Simulation summary

When an isolated Mo adatom on monolayer WSe<sub>2</sub> under 1.5% biaxial tensile strain is calculated with transition-state theory on rev-vdW-DF2 with r²SCAN+rVV10's prefactor (remark: the same calculation in r2SCAN+rVV10 missed its lab check on barriers; a closer site of lower spin may have been missed; only a scale, as the barrier is under 3 kT), the hopping rate per path in the easiest direction at 250 °C is 9.3e+10 s⁻¹ and the hopping rate per path in the easiest direction at 400 °C is 1.8e+11 s⁻¹.

We ran rev-vdW-DF2 on C2H6 adsorbed on Al/Ru-terminated RuAl(110) and found that its maximum C-H bond length within the adsorbate is 1.12 angstrom and its internal C-C bond length of the adsorbate is 1.52 angstrom.

When silver interfacial diffusion at the coincidence-lattice interface of Ir(111) against O-terminated SiO<sub>2</sub> α-quartz (0001) (13:4 supercell match, relative rotation 13.9°, with the strain (-0.4% and -0.4%) applied to SiO<sub>2</sub>) is calculated with r2SCAN meta-GGA (remark: this method missed its lab check; an idealized interface), the E<sub>seg</sub> relative to the most stable bulk Ir site (negative = bound) is -1.73 eV.

When interstitial Ar in α-GeSe (Pnma) is calculated with r²SCAN+rVV10 (remark: this charge state isn't settled), the d<sub>min</sub>(Ar–Ge), q = +1 is 2.78 angstrom.

We ran HSE06 on r²SCAN geometries on an O atom (bonded to 3 In and 1 Zn; 3.44 Å from the defect) at an O vacancy with one H 3.9 Å away (charge -1; as H on metal; the missing O was bonded to 2 In and 1 Zn; the metals nearest to the vacant site are Ga at 1.1 Å, Zn at 1.8 Å, Zn at 2.0 Å, In at 3.3 Å and Zn at 3.4 Å) in a-In–Ga–Zn–O with cation ratio In:Ga:Zn = 3:1:1 (remark: such values missed their lab check; a learned potential made the glass; it may ionize in a larger cell; metals trap two of the electrons, and in HSE06 such forms are almost never as stable as charge +1) and found that its C_Q (e²qQ/h) of ¹⁷O is -1.93 MHz.

We ran HSE06 hybrid DFT on a missing oxygen atom near the interface of o-Hf<sub>0.5</sub>Zr<sub>0.5</sub>O<sub>2</sub>(100) on a-Al<sub>2</sub>O<sub>3</sub> (1.9 Å from interface 2 in a-Al<sub>2</sub>O<sub>3</sub>, coordinated by 3 Al) (remark: one site in one model; not converged with the cell's size; a lower structure may be missing; this method missed its lab check; includes rebonding) and found that its mass-weighted atomic displacement on charge capture or emission, ΔQ (+2/0) is 17.5 amu^½ Å.

We ran optB88-vdW//rev-vdW-DF2 on the reaction Al(C2H5)3* → Al(C2H5)2* + C2H5* on Al-terminated γ-TiAl(110) precovered with 3.7 N(CH3)2 per nm² (supercell area of 1.37 nm²) (remark: the same calculation in rev-vdW-DF2 missed its lab check on clean surfaces' barriers; the barrier may be far too high, as the path may not begin at the reactant's lowest pose; the layer rearranges into a higher form than its reference, and a lower one may exist; getting through the layer probably has a higher barrier) and found that its E<sub>a</sub>,app (from the gas-phase reactant) is -0.08 eV.

We ran r2SCAN meta-GGA on a Ga atom (neighbours O at 1.97, 1.97, 2.00 and 2.16 Å; nearest metal Zn at 2.93 Å; 1.99 Å from the defect) with the most spin in its sphere at an O vacancy holding one H (charge 0; as H on metal; the missing O was bonded to 1 In, 1 Ga and 1 Zn; nearest metals Zn at 1.7 Å, Ga at 2.0 Å, In at 2.6 Å, Ga at 3.1 Å and Ga at 3.3 Å) in a-In–Ga–Zn–O with cation ratio In:Ga:Zn = 1:2:1 (remark: a learned potential made the glass; it may ionize in a larger cell; this form is never the stable one in HSE06) and found that its s-orbital spin population in the atom's PAW sphere is 0.158 electrons, its atomic p spin population (PAW sphere) is 0.099 electrons and its d spin density integrated over the atom's PAW sphere is 0.002 electrons.

When a Zn atom (bonded to 4 O; 3.19 Å from the defect) at an O vacancy (charge 0; the missing O was bonded to 2 In and 2 Zn; nearest metals Zn at 1.8 Å, In at 2.2 Å, In at 2.2 Å, Zn at 2.4 Å and Zn at 3.1 Å) in amorphous ternary oxide containing indium and zinc in a mole ratio of 1 to 3 is calculated with r2SCAN meta-GGA (remark: such values missed their lab check; a learned potential made the glass; it may ionize in a larger cell), the QCC C_Q for Zn-67 is 24.1 MHz and the quadrupolar asymmetry parameter η<sub>Q</sub> is 0.26.

When fluorine incorporated on the tellurium sublattice (F<sub>Te</sub>) in sphalerite-type cadmium telluride (most stable geometry for each charge state) is calculated with HSE06 hybrid DFT (remark: not checked against measurements), the lowest eigenvalue of the elastic dipole tensor in charge state -1, with the Fermi level at the VBM (positive for lattice expansion) is -10.5 eV, the middle principal elastic dipole moment at charge -1, Fermi level at VBM (sign convention: positive expands the crystal) is -8.9 eV and the highest elastic dipole principal value for the defect with charge -1, Fermi level at the top of the valence band (expansion positive) is -5.4 eV.

We ran r2SCAN meta-GGA on Co at the Σ9 (221)[1-10] symmetric tilt grain boundary in fcc Rh (1.15 at/nm² of solute) (remark: this method missed its lab check) and found that its segregation energy at the most favorable segregation site, referenced to the lowest-energy bulk Rh site (negative means segregation is favorable) is -0.09 eV.

When the lanthanum–hydrogen complex (La<sub>Ca</sub>–H<sub>i</sub>) in fluorite calcium fluoride (most stable geometry for each charge state) is calculated with HSE06 hybrid DFT (remark: not checked against measurements), the lowest principal value of the force dipole tensor at defect charge q = 0 (positive when it dilates the crystal) is 5.7 eV, the median of the three elastic dipole tensor eigenvalues for the defect with charge 0 (positive when the crystal tends to expand) is 7.2 eV and the largest eigenvalue of the defect force-dipole tensor at charge 0 (positive when the defect expands the lattice) is 7.2 eV.

We ran r²SCAN on r²SCAN+rVV10 geometries on a surface O atom (bonded to H and Zn, and to Si of the adsorbate; donating an H bond to O; 0.6 Å above the adsorbate-free surface's top heavy atom) beside intact adsorbed Si2H6 on hydroxylated wurtzite ZnO(0001), with 5.6 bridging OH per nm² (coverage 0.92 per nm²) (remark: the slab has an unscreened polarization field; at best metastable, as a reacted form is lower; a bond of the surface opens) and found that its ground-state q<sub>Bader</sub>(O) is -1.49 e and its Q<sub>Bader</sub> of O (final state, incl. core-hole charge) is -0.90 e.

We ran GGA-PBEsol on the band of the symmetric C-H stretch of CH3 bonded to Si (3 modes per cell) at the reacting site before the step O-SiMe3* + AlMe2(OiPr) → O-AlMe(OiPr)* + SiMe4 (earlier: SiMe3(NMe2) binds at O-H and loses NMe2 as HNMe2) on (101)-oriented alpha-cristobalite SiO<sub>2</sub> with 4.9 Q3 Si-OH surface sites per nm² (1.6 nm² surface cell) (remark: such values missed their lab check in r2SCAN+rVV10) and found that its harmonic vibrational frequency (intensity-weighted average) is 2945 1/cm.

We ran HSE06 hybrid DFT on a silver interstitial defect (Ag<sub>i</sub>) in B-niobium(V) oxide (μ<sub>i</sub> = μ<sub>i</sub>(pure element) for every species) (remark: a lower state may be missing; not checked against measurements) and found that its energy of defect formation with the Fermi level at the gap centre is 1.10 eV, its thermodynamically stable charge state at E<sub>F</sub> = E<sub>VBM</sub> + E<sub>g</sub>/2 is 1 e, its ΔE<sub>f</sub>(q = +4) with the Fermi energy at the VBM is -3.91 eV, its ΔE<sub>f</sub>(q = +3) with the Fermi energy at the VBM is -3.28 eV, its ΔE<sub>f</sub>(q = +2) with the Fermi energy at the VBM is -2.17 eV and its ΔE<sub>f</sub>(q = +1) with the Fermi energy at the VBM is -0.94 eV.

When N(CH<sub>3</sub>)<sub>2</sub> adlayer on the Al-terminated Ni<sub>2</sub>Al<sub>3</sub> (10-11) facet (supercell area of 1.21 nm²) is calculated with r²SCAN+rVV10//rev-vdW-DF2 (remark: not checked against measurements; the surface itself rearranges; may be far too high, as forms that rebuild the surface were set aside), the coverage-dependent average formation energy per adsorbate, θ = 6.6 nm⁻², relative to CH<sub>4</sub>, NH<sub>3</sub> and H<sub>2</sub> in the gas phase is 1.92 eV.

We ran r2SCAN meta-GGA on an O atom (bonded to 4 Zn; 3.10 Å from the defect) at interstitial H (charge -1; as a hydroxyl; nearest metals Zn at 2.2 Å, Zn at 2.3 Å, Zn at 2.3 Å, Zn at 2.4 Å and Zn at 2.5 Å) in amorphous Ga-Zn oxide (Ga:Zn = 1:5) (remark: not checked against measurements; a learned potential made the glass; it may ionize in a larger cell; metals trap two of the electrons, and in HSE06 such forms are almost never as stable as charge +1; without the cell's charged background, about 0.2 eV higher per unit of positive charge; with the core hole its sign may differ) and found that its O 1s BE shift (initial state only) vs. mean O BE of the defect-free film is -0.32 eV and its change in the atom's initial-state O 1s binding energy on introducing the defect is -0.05 eV.

We ran PBEsol on rescaled r²SCAN geometries on interstitial N paired with Mn substituting for Ru in Ru (ruthenium) (P6<sub>3</sub>/mmc) (separated by 4.26 Å, 1 host atom adjacent to both, 6 Ru around N, 96-site supercell) (remark: not checked against measurements; the functionals find different magnetic states) and found that its binding energy (positive for attraction) is 0.051 eV.

When an In atom (with a share of the trapped electrons; neighbours O at 2.10, 2.13, 2.17 and 2.22 Å; nearest metal Zn at 2.98 Å; 1.97 Å from the defect) at an O vacancy (charge 0; the missing O was bonded to 3 In and 1 Zn; nearest metals In at 2.0 Å, In at 2.2 Å, In at 2.5 Å, Zn at 3.3 Å and In at 3.5 Å) in amorphous ternary oxide containing indium and zinc in a mole ratio of 5 to 1 is calculated with r²SCAN ΔSCF (remark: not checked against measurements; a learned potential made the glass; it may ionize in a larger cell), the indium 3d core-level binding energy minus its mean value in the film without defects is -0.67 eV.

When one impact of a neutral 75 eV Ar atom on Br/Si(100)-(2×1) (two Br per dimer, one on each atom) (normal incidence, aimed 0.1 Å from the highest Si atom, on a line passing 0.77 Å from an Br 2.1 Å above the top and 0.10 Å from an Si at the top, slab at 0 K) is calculated with r²SCAN molecular dynamics (remark: not checked against measurements; one trajectory, not a mean), the exit angle of the Br ejected from the front (from the normal) is 39 degrees, the θ<sub>f</sub> (scattered Ar, from normal) is 21 °, the θ<sub>scat</sub> of reflected Ar (measured from the incident direction) is 159 ° and the exit angle of the SiBr ejected from the front (from the normal) is 46 degrees.

We ran r²SCAN+rVV10 on a freestanding Hf<sub>0.5</sub>Zr<sub>0.5</sub>O<sub>2</sub> membrane with (100) faces and 6 cation layers, derived from the polar oIII polymorph (Pca2_1) (polar axis c, Hf and Zr in alternate planes, 1×2 cell, bare, doped with 1 N for O and 1 F for O per 51 Å² cell, dopants in the middle layers) (remark: not checked against measurements; the doped film is only metastable; the k-mesh can miss a band edge) and found that its ionisation potential at the surface with the higher vacuum level before doping is 7.40 eV, its ionisation energy at the face with the lower vacuum level before doping is 7.65 eV, its EA on the side with the higher vacuum level before dopant incorporation is 3.42 eV, its electron affinity at the face with the lower vacuum level before doping is 3.66 eV and its computed VBM–CBM gap (counting any surface states) is 3.98 eV.

When phosphorus incorporated on the oxygen sublattice (P<sub>O</sub>) in normal spinel magnesium aluminate is calculated with DD-RSH-CAM, the d<sub>min</sub>(P–O), q = +3 is 1.69 angstrom, the displacement of P from the lattice site in charge state +3 is 1.16 angstrom, the d<sub>min</sub>(P–Mg), q = +1 is 2.36 angstrom, the displacement of P from the lattice site in charge state +1 is 0.58 angstrom, the d<sub>min</sub>(P–Al), q = 0 is 2.27 angstrom and the displacement of P from the lattice site in charge state 0 is 0.47 angstrom.

When Be-substituted GaAlAs<sub>2</sub> (P-4m2, 3.12% of Ga atoms replaced, dopant density 3.4×10²⁰ cm⁻³) (ordered alloy phase, periodic dopants in the neutral charge state, undoped r2SCAN lattice vectors, spin-orbit effects omitted) is calculated with TASK on r²SCAN geometries (remark: not checked against measurements), the valence-band shift ΔE<sub>v</sub> relative to the undoped crystal, aligned at the host cores is 0.043 eV, the VBM spectral weight is 99 %, the proportion of the VBM wavefunction residing on Be is 0.4 %, the ΔE<sub>CBM</sub> (doped minus undoped, host cores aligned) is 0.048 eV, the spectral weight retained by the conduction band edge is 98 % and the Be share of the CB edge is 0.2 %.

When Cd-substituted GaAlAs<sub>2</sub> (P-4m2, 6.25% of Al atoms replaced, dopant density 6.8×10²⁰ cm⁻³) (ordered alloy phase, periodic dopants in the neutral charge state, undoped r2SCAN lattice vectors, spin-orbit effects omitted) is calculated with LAK on r²SCAN geometries (remark: not checked against measurements), the free-hole-to-acceptor ratio p/N<sub>A</sub> is 1.